First-principles data

hexagonal SnPt; optB88-vdW; density of states within about 0.2 eV of the Fermi level: 0.410 states/eV per atom; mean Fermi velocity: 8.914 10⁵ m/s
rock-salt LaS (space group #225), +3% equibiaxial strain in (001), other strain components zero; PBE+D3(BJ); density of states within about 0.2 eV of the Fermi level: 0.616 states/eV per atom; mean Fermi velocity: 6.465 10⁵ m/s; energy relative to the unstrained cell: 28.85 meV/atom; mean in-plane stress, positive in tension: 5.909 GPa
LiTi2 (space group #139); PBE; density of states within about 0.2 eV of the Fermi level: 0.826 states/eV per atom; mean Fermi velocity: 2.896 10⁵ m/s; Drude plasma energy (mean over directions): 3.486 eV; Drude plasma energy (in the basal plane): 3.299 eV; Drude plasma energy (along c): 3.832 eV; resistivity times mean free path, ρλ (mean over directions): 15.26 10⁻¹⁶ Ω m²
Al2LaGe2 (space group #164); r²SCAN; density of states within about 0.2 eV of the Fermi level: 0.349 states/eV per atom; Drude plasma energy (mean over directions): 4.362 eV; Drude plasma energy (in the basal plane): 5.180 eV; Drude plasma energy (along c): 1.848 eV; resistivity times mean free path, ρλ (mean over directions): 18.65 10⁻¹⁶ Ω m²; resistivity times mean free path, ρλ (in the basal plane): 13.55 10⁻¹⁶ Ω m²
AlLaGe (space group #109); PBEsol (remark: doubtful); density of states within about 0.2 eV of the Fermi level: 0.181 states/eV per atom
ScNi2In (space group Fm-3m); r²SCAN; density of states within about 0.2 eV of the Fermi level: 0.583 states/eV per atom; mean Fermi velocity: 5.127 10⁵ m/s
SbAl3As4 (space group P-43m); r²SCAN; density of states within about 0.2 eV of the Fermi level: 0.225 states/eV per atom
NiRhRu2 (space group #156); r²SCAN; density of states within about 0.2 eV of the Fermi level: 1.121 states/eV per atom; mean Fermi velocity: 3.579 10⁵ m/s; Drude plasma energy (mean over directions): 6.574 eV; Drude plasma energy (in the basal plane): 6.801 eV; Drude plasma energy (along c): 6.095 eV; resistivity times mean free path, ρλ (mean over directions): 5.634 10⁻¹⁶ Ω m²
Al3Ti (space group #123); PBEsol; density of states within about 0.2 eV of the Fermi level: 0.751 states/eV per atom; Drude plasma energy (mean over directions): 5.162 eV; Drude plasma energy (in the basal plane): 5.107 eV; Drude plasma energy (along c): 5.270 eV; resistivity times mean free path, ρλ (mean over directions): 9.666 10⁻¹⁶ Ω m²; resistivity times mean free path, ρλ (in the basal plane): 9.791 10⁻¹⁶ Ω m²
Ni2HfSi2 (space group #139); WC; density of states within about 0.2 eV of the Fermi level: 0.525 states/eV per atom
RhNiAg2 (space group P4/mmm); LDA (remark: doubtful: a missing or small moment may come from starting with too little spin, or none); density of states within about 0.2 eV of the Fermi level: 1.656 states/eV per atom; mean Fermi velocity: 2.349 10⁵ m/s; largest spin moment on one atom: 0.000 μB
AlCuPt2 (space group #156); PW91; density of states within about 0.2 eV of the Fermi level: 0.370 states/eV per atom; mean Fermi velocity: 6.224 10⁵ m/s
TaC2 (space group #191); PBE; density of states within about 0.2 eV of the Fermi level: 0.456 states/eV per atom; mean Fermi velocity: 7.524 10⁵ m/s
Hf2Nb2C3 (space group #139), cell parameters taken from Nb2W2C3; r²SCAN; density of states within about 0.2 eV of the Fermi level: 0.529 states/eV per atom
TiMoCu2 (space group P4mm); r²SCAN; density of states within about 0.2 eV of the Fermi level: 0.984 states/eV per atom; mean Fermi velocity: 2.194 10⁵ m/s; Drude plasma energy (mean over directions): 3.430 eV; Drude plasma energy (in the basal plane): 3.576 eV; Drude plasma energy (along c): 3.118 eV; resistivity times mean free path, ρλ (mean over directions): 11.96 10⁻¹⁶ Ω m²
Ti2CuRu (space group #123), cell parameters taken from RuCuAl2; PW91; density of states within about 0.2 eV of the Fermi level: 0.908 states/eV per atom; mean Fermi velocity: 2.700 10⁵ m/s